Ce5Si4 (P41212): theory against experiment

Density: measured: 5.707 g/cm³ (X-ray) | calculated: r²SCAN 5.72 g/cm³